Q: What does an optimally tuned hybrid (PBE-based) give for tetragonal SrPdSnSe2S2 [P4/nbm, no. 125]?
A: The tuned amount of Fock exchange in the short range is 30.0 % and the position variance ⟨r²⟩ − ⟨r⟩² of the tuning Wannier function is 2.36 Å².

Q: What does r2SCAN give for orthorhombic LuHf2Ta4N8 [Cmcm, no. 63]?
A: The volume is 11.3 Å3/atom.